Mn in the Σ = 5 (210) symmetric tilt boundary of fcc Cu, tilt axis [001] (substituting for Cu, 3.5 solute atoms per nm²) was studied in r2SCAN + Landauer transport (remark: this method missed its lab check on pure metals' clean boundaries; what a magnetic solute adds depends strongly on the functional; may not be converged), where its AR_↑ equals 0.321 fΩ m² and its RA_↓ equals 0.639 fΩ m².

the CsCl-type RuAl Σ3 (111)[1$\bar{1}$0] symmetric tilt boundary with Mn replacing Ru (6.49 solute atoms per nm²) was studied in r2SCAN + Landauer transport (remark: this method missed its lab check on pure metals' clean boundaries; the functionals differ widely on the added resistance; what a magnetic solute adds depends strongly on the functional; may not be converged), where its AR_↑ equals 2.19 fΩ m² and its RA_↓ equals 12.5 fΩ m².

Mn-decorated Σ11 (113)[1$\bar{1}$0] STGB of FCC Rh (substituting for Rh, 1.19 solute atoms per nm²) was studied in r2SCAN + Landauer transport (remark: this method missed its lab check on pure metals' clean boundaries; what a magnetic solute adds depends strongly on the functional; may not be converged), where its AR_↑ equals 0.445 fΩ m² and its RA_↓ equals 0.479 fΩ m².

the CsCl-type NiAl Σ3 (112)[1$\bar{1}$0] symmetric tilt boundary with Mn replacing Ni (4.98 solute atoms per nm²) was studied in LDA + Landauer transport (remark: the same calculation in r2SCAN missed its lab check on pure metals' clean boundaries; what a magnetic solute adds depends strongly on the functional; may not be converged), where its AR_↑ equals 0.908 fΩ m² and its RA_↓ equals 2.22 fΩ m².